Calculated properties

We ran r2SCAN ΔSCF on r2SCAN+rVV10 geometries on a Ge atom (in F3Ge; bonded to 3 F, and to Cu of the surface) of reacted GeF4 (split into F3Ge (on Cu) and F (on Cu)) on clean Cu(111) (at a coverage of 1.14/nm²) (remark: not checked against measurements; a 3p hole stands in for the 3d one; other products may be lower) and found that its core-level Ge 3d5/2 binding-energy shift (relative to Ge bonded to 4 F in gaseous GeF4, after adding the adsorbate-free surface's work function) is -5.76 eV, its initial-state part of the Ge 3d5/2 shift (relative to Ge bonded to 4 F in gaseous GeF4, after adding the adsorbate-free surface's work function) is -2.19 eV and its final-state (screening) part of the Ge 3d5/2 shift (relative to Ge bonded to 4 F in gaseous GeF4, after adding the adsorbate-free surface's work function) is -3.57 eV.